Formula  System  Method  Remark  Surface energy [J/m²]
(001) surface of non-polar orthorhombic (Pbcn) HfO2  bare, lowest termination found  r2SCAN+rVV10  not checked against measurements  2.02
the (211) surface of antipolar orthorhombic (Pbca) Hf0.5Zr0.5O2  long axis a, with water at a chemical potential of -1.5 eV from a free molecule's energy at 0 K, lowest termination found  r2SCAN+rVV10  this method missed its lab check  1.55
(001) surface of anatase (I41/amd) TiO2  bare, lowest termination found  r2SCAN+rVV10  not checked against measurements  1.36